Computed values

At the level of a mean-field microkinetic model on RPBE//rev-vdW-DF2 (worse than guessing on published processes), thermal ALD of TiSi2 on Si/Ti-terminated C54-TiSi2(131) (axes a < b < c) from TiCl4, then Si2Cl6, then H2 (doses: 10 Pa for 2 s then 100 Pa for 10 s then 100 Pa for 10 s, with 5 s purges) (remark: this model missed its lab check; some by-products' volatility is assumed; etching; that may be false, as this functional puts deposition too far uphill; the amount may depend on the film's assumed reach) shows a net Si GPC at 400 °C of -5.9 atoms/nm² and a net Ti GPC at 400 °C of -2.9 atoms/nm².

According to a mean-field microkinetic model on r2SCAN+rVV10//rev-vdW-DF2 (worse than guessing on published processes), thermal ALD of Ti₅Si₃ on Si/Ti-terminated Ti₅Si₃(0001) from Ti(N(CH₃)₂)4, then SiHCl₃, then H₂ (doses: 10 Pa for 2 s then 100 Pa for 10 s then 100 Pa for 10 s, with 5 s purges) (remark: this model missed its lab check; the model has no sink for the precursor's carbon, so any that stays limits growth; some by-products' volatility is assumed; etching; that may be false, as this functional puts deposition too far uphill) has a net Si GPC at 300 °C of -0.24 atoms/nm² and a net Ti GPC at 300 °C of -0.40 atoms/nm².